Computed values

| Formula | Space group | Case | Theory | Mean distance to the nearest neighbour [Å] | Distance between the film's outermost nuclei [Å] | Shortest distance between two atoms [Å] |
|---|---|---|---|---|---|---|
| orthorhombic lithium zirconate | Cmmm | (010) face, 19.0 Å film | DFT-HSE06 | 1.996 | 16.98 | 1.904 |
| Ag3Sn | Imm2 | (100) surface, 9.4 Å film | DFT-r2SCAN | 2.819 | 8.153 | 2.713 |
| tetragonal NiCu$_{4}$ | I4/m | (110) face, 4.0 Å film | DFT-r2SCAN | 2.421 | 2.928 | 2.419 |
| monoclinic InAl$_{4}$As$_{2}$Sb$_{3}$ | Cm | (010) face, 4.3 Å film | DFT-HSE06 | 2.509 | 3.173 | 2.391 |